Computed values

* K3La2PrS6 (C2/m): r2SCAN+rVV10 electron density-of-states effective mass 1.4 m₀, effective density of states in the conduction band at 300 K 4e+19 cm^-3, energy offset of the second conduction band from the first 0.32 eV, hole effective mass m_p* 1.5 m₀, m*_DOS,h 2.4 m₀, valence-band effective DOS at 300 K 9.2e+19 cm^-3
* Sc5Sb2As2 (Cmce): r²SCAN electronic DOS at the Fermi energy 0.58 per eV per atom